We ran PBEsol0 on ordered In0.5Al0.5As (P3m1, no. 156) and found that its theoretical band gap is 1.75 eV.

We ran rSCAN on Ge4SSeTe2 (Pm, no. 6) and found that its theoretical band gap is 0.41 eV.

When a two-dimensional crystal of WS2 (bilayer, one layer rotated by 180°, S directly above W) is calculated with DFT (LDA), the theoretical band gap is 1.37 eV.

We ran DFT-HSE06 on ScBN2 (P3m1, no. 156) and found that its theoretical band gap is 3.18 eV.